amorphous In-Zn-O with In:Zn = 1:2, O atom (bonded to 2 In and 2 Zn; 3.20 Å from the defect) at interstitial H (charge -1; as a hydroxyl; nearest metals In at 2.4 Å, Zn at 2.5 Å, Zn at 2.5 Å, In at 2.6 Å and Zn at 3.4 Å)
functional: HSE06 on r²SCAN geometries
remark: such values missed their lab check; a learned potential made the glass; it may ionize in a larger cell; metals trap two of the electrons, and in HSE06 such forms are almost never as stable as charge +1
¹⁷O quadrupole coupling constant (C_Q): -2.64 MHz